Computed values

* calcite-type titanium borate (R-3c): PW91 net magnetic moment μ 0.20 μ_B/atom
* Mn4Se3Te, 2D form, +1.5% uniaxial strain along the shortest lattice vector: WC net magnetic moment μ 0.69 μ_B/atom
* FeMnCaP2 (I-4m2): AM05 net magnetic moment μ 0.07 μ_B/atom
* rhombohedral bismuth ferrite (R3c): DFT-LDA (remark: not the ground state) net magnetic moment μ 0.81 μ_B/atom [measured: BiFeO3 (perovskite): saturation moment per atom 0.01 μB (in a saturating field, 5 K, weak ferromagnetism of canted antiferromagnet, epitaxial film, SQUID magnetometry)]
* NiO (R-3m): DFT (PBE) net magnetic moment μ 0.00 μ_B/atom
* Cr2Cs6O5 (Cm), uniaxial [100] strain of +1%: DFT (PBE) net magnetic moment μ 0.31 μ_B/atom
* TaVO4 (I-4m2), -2% isotropic strain within the (110) plane: DFT (PBEsol) net magnetic moment μ 0.32 μ_B/atom
* Ti2CoMn3O8 (I212121): r2SCAN meta-GGA net magnetic moment μ 0.14 μ_B/atom